When monoclinic ordered CdAl$_{0.5}$Ga$_{0.5}$AsS in Pm is calculated with r²SCAN+rVV10 (remark: doubtful: it includes the strain energy of another functional's geometry), the ΔE$_{mix}$ vs. R3m CdGaAsS and R3m CdAlAsS is 0.873 meV/atom.